Simulation summary

compound  space group  theory  result
ScAl3  P63/mmc, no. 194  r²SCAN  ω_p (E ∥ a) 4.1 eV; plasma frequency ω_p along c 4.8 eV
Cu6ZnGa  P-6m2, no. 187  r²SCAN  plasma frequency ω_p 7.8 eV; r.m.s. band velocity at the Fermi level 1.01 ×10⁶ m/s; N_↑(E_F) + N_↓(E_F) 0.27 per eV per atom; λ_e-ph 0.24; electron–phonon transport coupling constant λ_tr 0.24; phonon energy at which the cumulative transport electron-phonon coupling reaches half its total 16 meV